According to HSE06, Y on Hf's site next to a vacancy of O in monoclinic HfO2 (P21/c) has a binding energy E$_{b}$ (E$_{F}$ at midgap, positive = bound) of 0.78 eV, a binding energy E$_{b}$ (E$_{F}$ at the CBM, positive = bound) of -0.26 eV and a binding energy E$_{b}$ (neutral defects, positive = bound) of 4.09 eV. According to HSE06, the silicon-nitrogen pair (Si$_{C}$–N$_{C}$) in 4H-SiC (P6$_{3}$mc) has a binding energy E$_{b}$ ((N$_{C}$–Si$_{C}$)$^{+}$ formed from N$_{C}^{+}$ + Si$_{C}^{0}$, positive = bound) of 0.04 eV and a binding energy E$_{b}$ ((N$_{C}$–Si$_{C}$)$^{-}$ formed from N$_{C}^{+}$ + Si$_{C}^{0}$ + 2 e⁻, positive = bound) of 0.11 eV.